Calculated properties

Compound & Space group & System & Theory & Remark & Result & lab value \\
\hline
tetragonal Ba₃PdO₄ & I4/mmm, no. 139 & - & r²SCAN & - & computed band gap 2.4 eV & - \\
triclinic Ge₂Al₃GaO₈ & P1, no. 1 & - & r²SCAN & - & electron effective mass 1.02 electron masses & - \\
trigonal In₂Ga₂S₃Se & P3m1, no. 156 & 3 GPa & r2SCAN+D3(BJ) & - & lowest optical phonon at the zone centre (negative if imaginary) 29.73 cm⁻¹ & - \\
zinc-blende MgSe & - & biaxially strained by +0.8% in the (001) plane & DD-r2SCANH & - & computed smallest direct gap 4.410 eV & unstrained MgSe (zinc blende, F-43m): band gap 4.05 eV (300 K) \\
monoclinic BaSrCdB₂O₆ & Cm, no. 8 & - & GGA-PBEsol & doubtful & hole mass (harmonic mean over directions) 1.363 m_e & - \\
monoclinic Na₂Al₂STeSe₂ & C2, no. 5 & - & r²SCAN & - & mean distance from the Na site to its 4 nearest neighbours 2.941 Å & - \\
trigonal Ge₂In₂STe₄ & P3̄m1, no. 164 & - & rVV10 & - & formation energy -0.2 eV per atom & - \\
rhombohedral GaAl₃AsSb₃ & R3m, no. 160 & - & evGW@r2SCAN & - & computed smallest direct gap 1.254 eV & - \\